## wurtzite AlN [P63mc], Y on Al's site next to interstitial N
HSE06 results
pair binding energy ((Y_Al–N_i)••• from Y_Al• + N_i••, energy released on pairing): 0.30 eV
pair binding energy ((Y_Al–N_i)•• from Y_Al× + N_i••, energy released on pairing): 0.20 eV
pair binding energy ((Y_Al–N_i)• from Y_Al× + N_i•, energy released on pairing): 0.06 eV
pair binding energy ((Y_Al–N_i)× from Y_Al× + N_i×, energy released on pairing): 0.45 eV
pair binding energy ((Y_Al–N_i)′ from Y_Al× + N_i′, energy released on pairing): 0.55 eV
pair binding energy ((Y_Al–N_i)′′′ from Y_Al× + N_i′′′, energy released on pairing): 0.92 eV